DFT results

Li6UO6 (R-3m) was studied in r²SCAN (remark: doubtful), where its hole mass (harmonic mean over directions) equals 2.525 m_e.